Calculated properties

H2O* → OH* + H* on Ru(0001) already carrying 2.9 × 10¹⁴ CH2CHCH2/cm², cell cross-section 1.02 nm^2 by r²SCAN+rVV10//rev-vdW-DF2 (remark: the same calculation in rev-vdW-DF2 missed its lab check on clean surfaces' barriers; it binds differently on the clean surface) → transition-state destabilisation relative to the clean surface, both energies referenced to the gas (positive = less stable) -0.08 eV